Simulation summary

Within ωB97M-V//ωB97X-D3(BJ), gaseous WCl5(NEt2) (name: pentachloro(diethylamido)tungsten) is found to have a W 5d share of the extra electron's orbital in the relaxed anion of 68 %, a Cl 3p share of the extra electron's orbital in the relaxed anion of 26 % and a root-mean-square radius of the extra electron's orbital in the relaxed anion of 1.7 Å.